Computed values

| Compound | Space group | Case | Functional | Surface energy [J/m2] |
|---|---|---|---|---|
| MgCd2HgSe4 | Cm | (010) surface, 8.6 Å film | AM05 | 0.30 |